Simulation summary

crystal  symmetry  system  method  remark  N offset from the closest perfect-lattice Si site [angstrom]
pentatitanium trisilicide  P63/mcm  N at a vacancy of Si near Si on Ti's site, in place of one Ti atom on the 4d site  r²SCAN  probably only metastable against splitting into two defects  0.83